Computed values

DFT (PBEsol) run on TaNb3N4O4 (P1) finished: formation energy referenced to the P21/c phases of TaNO and NbNO = 0.215 meV per atom